Simulation summary

Formula, Space group, Case, Functional, Result
Pd3Ni(0001) slab, #194, 8.8-Å-thick slab, LDA, N(E) within ~0.2 eV of E_F 2.107 states/eV per atom; electron spin polarization in an energy window around E_F -61.31 %; largest local spin magnetic moment μ_spin 0.898 μB
Zr3Fe2Rh, P4/mmm, -, PBEsol, N(E) within ~0.2 eV of E_F 0.631 states/eV per atom; electron spin polarization in an energy window around E_F 44.43 %; Hill-averaged shear modulus G_H 52.00 GPa; Young's modulus (Voigt–Reuss–Hill average) 141.3 GPa; elastic stiffness coefficient c11 257.9 GPa; elastic stiffness coefficient c12 115.4 GPa